Calculated properties

At the r²SCAN+rVV10//rev-vdW-DF2 level, the reaction Ta(NH3)Cp2* → TaCp2* + NH3* on N-terminated ε-TaN(10-11) (remark: this method puts whole depositions too far uphill) shows an energy of reaction with all species adsorbed separately of -1.20 eV.
According to binary-encounter-Bethe (BEB) theory on G0W0 levels//ωB97X-D3(BJ), gaseous TeHPh (name: hydrido(phenyl)tellurium) (remark: not checked against measurements) has a rate coefficient for ionization by electron impact (Maxwell–Boltzmann distribution, k_BT_e = 2 eV) of 1.1e-15 m³/s, a rate coefficient for ionization by electron impact (Maxwell–Boltzmann distribution, k_BT_e = 3 eV) of 7.1e-15 m³/s, a rate coefficient for ionization by electron impact (Maxwell–Boltzmann distribution, k_BT_e = 5 eV) of 3.7e-14 m³/s and a rate coefficient for ionization by electron impact (Maxwell–Boltzmann distribution, k_BT_e = 10 eV) of 1.6e-13 m³/s.
At the r²SCAN+rVV10 level, the band of the O-H stretch of weakly hydrogen-bonded OH bonded to Si (one mode per cell) at the reacting site before the step O-H* + (O)2Hf(C5H5)(NMe2)* → (O)3Hf(C5H5)* + HNMe2 (earlier: HfCp(NMe2)3 binds at O-H and loses NMe2 as HNMe2, then the grafted group loses NMe2 as HNMe2 to another O-H) on amorphous SiO$_{2}$ surface with 4.1 OH groups per nm² (1.5 nm² cell) (remark: not checked against measurements; one small patch, and a learned potential made the glass) shows an infrared intensity per cell for polarization perpendicular to the surface of 0.2 km/mol.
At the LAK on r²SCAN geometries level, an O atom (bonded to 1 In and 3 Zn; 3.54 Å from the defect) at an O vacancy (charge +2; the missing O was bonded to 4 Zn; nearest metals Zn at 2.0 Å, Zn at 2.1 Å, Zn at 2.3 Å, Zn at 2.5 Å and Zn at 3.5 Å) in amorphous In-Zn-O with In:Zn = 1:2 (remark: such values missed their lab check; a learned potential made the glass; includes a lasting rearrangement of the glass) shows a ¹⁷O quadrupole coupling constant (C_Q) of -1.52 MHz.
At the r²SCAN ΔSCF on HSE06 geometries level, an O atom (bonded to 1 H at 0.96 Å, 1 In at 2.14 Å and 1 Zn at 2.26 Å; bonded to the added H; 4.7 Å into the amorphous InGaZnO4 from the interface) at C on O's site with added H (charge +5; 2.7 Å into the amorphous InGaZnO4 from the interface) in a stack of amorphous Al2O3 on amorphous InGaZnO4 (remark: atoms' shifts narrowly missed their lab check; one small model of the interface; includes a wider rearrangement of the stack; atoms move off their sites) shows an O 1s binding energy shift with respect to the same atom without the defect of 2.25 eV.
According to HSE06, the V$_{\mathrm{Ga}}$–In$_{\mathrm{Ga}}$ complex in wurtzite gallium nitride [P6$_{3}$mc] (net spin 1 μB at charge -2 and 0 μB at charge -3) (remark: from an extrapolated curve; such barriers missed their lab check, and real ones can be far lower) has an E$_{b}$,p (classical, CC diagram, q = -3 before capture) of 2.15 eV.
According to ωB97M-V//ωB97X-D3(BJ), the reactant complex of the gas-phase ligand exchange Cu(P(CH3)3)(acac) + Si2H6 → CuH(P(CH3)3) + CH3C(O)CHC(CH3)OSiH2SiH3 (singlet; acac: acetylacetonate) (remark: not checked against measurements) has an enthalpy minus the summed enthalpies of the isolated reactants, all at 298 K of -28.3 kJ/mol.
According to r2SCAN, cubic ZnS (F-43m) with In on 3.12% of the Zn sites (8.0×10²⁰ cm⁻³) (periodic array of neutral dopants, at the undoped r2SCAN lattice, no spin-orbit coupling) (remark: not checked against measurements; its carriers are neither clearly free nor bound) has a mean energy of the minority-spin In s level in the conduction band (above the valence band edge) of 3.08 eV, a bottom of the minority-spin In s level in the conduction band (above the valence band edge) of 2.88 eV, a top of the minority-spin In s level in the conduction band (above the valence band edge) of 3.26 eV, a filling of the minority-spin In s level in the conduction band of 0.0 % and a share on In of the minority-spin In s level in the conduction band of 43 %.
At the PBEsol on r²SCAN geometries level, Sn at an Ni site in a-Ni$_{55}$W$_{45}$ (mean over sites) (remark: the same calculation in r2SCAN missed its lab check; a learned potential made the glass; some hops end in hardly any well; only 1 site gave a value; sites were chosen for an easy hop of the host's atom) shows a difference in vacancy-mediated diffusion activation energy from Ni self-diffusion, taken as barrier difference less vacancy binding energy of -0.08 eV.
According to r2SCAN, Bi on La's site in hexagonal La2O3 [P-3m1] (net spin 1 μB at charge -1 and 0 μB at charge -2) (remark: one charge is never the lowest (negative U); the same atoms are lower as another defect; such values missed their lab check) has a Franck–Condon energy E$_{FC}$ in final charge state -1, from the ground-state geometry of initial charge state -2 of 1.07 eV, a S$_{HR}$ in charge state -1, from the geometry of charge state -2 of 52, an accepting-mode phonon energy ħΩ for charge state -1, along the -1/-2 configuration coordinate of 16 meV, a Franck–Condon energy E$_{FC}$ in final charge state -2, from the ground-state geometry of initial charge state -1 of 1.13 eV, a S$_{HR}$ in charge state -2, from the geometry of charge state -1 of 44 and an accepting-mode phonon energy ħΩ for charge state -2, along the -1/-2 configuration coordinate of 21 meV.
At the r2SCAN level, an O atom (bonded to 2 In and 2 Ga; 2.72 Å from the defect) at an O vacancy holding one H (charge -1; as H on metal; the missing O was bonded to 2 In and 2 Ga; nearest metals Ga at 1.6 Å, Ga at 1.7 Å, In at 2.5 Å, In at 2.9 Å and In at 3.5 Å) in amorphous phase of In-Ga-Zn-O with 3:2:1 cation stoichiometry (remark: not checked against measurements; a learned potential made the glass; metals trap two of the electrons, and in HSE06 such forms are almost never as stable as charge +1; includes a lasting rearrangement of the glass; without the cell's charged background, about 0.2 eV higher per unit of positive charge; with the core hole its sign may differ) shows an initial-state O 1s binding energy relative to the average for oxygen in the defect-free film of 0.18 eV and an initial-state O 1s core-level binding energy shift relative to the same atom in the defect-free structure of -0.17 eV.
At the r²SCAN+rVV10 level, the band of the N-H stretch of NH bonded to three Al (one mode per cell) at the reacting site before the step N-H* + N-Hf(NH2)3* → (N)2Hf(NH2)2* + NH3 (earlier: HfCl4 binds at N-H and loses Cl as HCl, then NH3 replaces the grafted group's Cl with NH2, releasing HCl (three times)) on AlN(10-10) fully covered with Al–NH$_{2}$ and N–H groups (one adsorbate per top-layer Al or N) (0.9 nm² cell) shows a mean bond distance of the stretching bonds of 1.023 Å and a Cartesian force constant of the bonded pair projected onto the bond axis of 38.5 eV/Å².
At the r2SCAN level, the Si$_{\mathrm{In}}$–O$_{\mathrm{P}}$ complex in zincblende indium phosphide [F-43m] (charge +2, Cs symmetry, atom: the defect's O, with 1 Si and 1 In as neighbours) (remark: the defect has a further local mode, which wasn't calculated) shows a largest principal self-force constant with all other atoms frozen of 29.3 eV/Å², a second-largest eigenvalue of the single-atom Hessian (all other atoms frozen) of 4.21 eV/Å² and a smallest eigenvalue of the on-site force-constant matrix with all other atoms held fixed of 2.99 eV/Å².
At the PBEsol on rescaled r²SCAN geometries (VASP) level, Y on Au's site at the coherent twin boundary on (111) in Au [Fm-3m] (remark: not checked against measurements) shows a segregation energy at the site closest to the fault plane (negative = bound) of 0.000 eV and a ΔE$_{seg}$ (most favorable site near the fault, negative = segregation favored) of -0.026 eV.
According to PBEsol on HSE06 geometries, the V$_{\mathrm{Y}}$–Si$_{\mathrm{Y}}$ complex in cubic yttrium oxide [Ia-3] (charge -1, spin 1/2, on the Y site with 6 O at a mean 2.28 Å and the Y site with 6 O at a mean 2.28 Å, about C1 symmetry, nucleus: Y with 6 O at 2.24 to 2.33 Å, 4.96 Å from the atom with the most spin) (remark: this charge is never the stable one; the isotropic part lacks core polarization) has an isotropic part of the ⁸⁹Y hyperfine tensor of -0.81 MHz and an anisotropic ⁸⁹Y hyperfine parameter b (A∥ = a + 2b) of -0.83 MHz.
At the r²SCAN+rVV10 on r²SCAN geometries level, one impact of a neutral 5 eV F atom on Cl-terminated Si(100)-(2×1) (one Cl per dimer atom) (incident along the normal, on a line that passes 1.91 Å from Si 1.2 Å below the top and 0.14 Å from Si 2.5 Å below the top, slab at 0 K) (remark: not checked against measurements; one trajectory, not a mean) shows a net reaction energy of the F impact, relaxed slab with F and all ejecta at rest, against the untouched slab and free projectile of -2.42 eV.